* Nb_Mo+P_S complex, two substituents on neighbouring sites, in isolated free-standing monolayer 2H-MoS$_{2}$: DFT-HSE06 (remark: such sites, shapes and spins missed their lab check) shortest Nb–P interatomic distance at charge +1 2.43 Å, Bader net charge on niobium in charge state +1 1.68 e, shortest P–Mo interatomic distance at charge +1 2.35 Å, Bader net charge on phosphorus in charge state +1 -0.44 e, shortest Nb–S interatomic distance at charge 0 2.42 Å, Bader net charge on niobium in charge state 0 1.67 e